## Cr in place of Ga at the 180° domain wall on (21-30) in wurtzite GaN, an IDB* with a kink every 2½ cells, whose step moves those kinks, charge 0, one defect per 87 Å² of wall
HSE06 on r2SCAN+rVV10 geometries results
remark: not checked against measurements
domain-wall step barrier through the defect, easier direction: 0.976 eV
energy barrier for the DW to step through the point defect, hard direction of motion: 0.992 eV
overall barrier to wall passage through the defect, lower-barrier direction: 1.427 eV
overall energy barrier for the domain wall to pass the defect, harder direction: 1.430 eV
barrier to domain-wall motion in the defect-free reference, same wall area: 1.137 eV

## Si replacing Ga at the 180° (11-20) DW in wurtzite-phase GaN, armchair IDB, q = +1, 1 defect per 114 Å² of wall, rigid planar wall motion
HSE06 on r2SCAN+rVV10 geometries results
remark: not checked against measurements; uncorrected for its images' field, which can attract the wall
domain-wall step barrier through the defect, easier direction: 2.820 eV
energy barrier for the DW to step through the point defect, hard direction of motion: 2.820 eV
overall barrier to wall passage through the defect, lower-barrier direction: 2.820 eV
overall energy barrier for the domain wall to pass the defect, harder direction: 2.820 eV

## In replacing Zn at the 180° (21-30) DW in wurtzite-phase ZnO, kinked IDB*, kink spacing 2½ cells, migrating by kink motion, charge state +1, one defect per 89 Å² of wall
LDA on r2SCAN+rVV10 geometries results
remark: not checked against measurements; uncorrected for its images' field, which can attract the wall
domain-wall step barrier through the defect, easier direction: 0.270 eV
energy barrier for the DW to step through the point defect, hard direction of motion: 0.271 eV
overall barrier to wall passage through the defect, lower-barrier direction: 0.554 eV
overall energy barrier for the domain wall to pass the defect, harder direction: 0.556 eV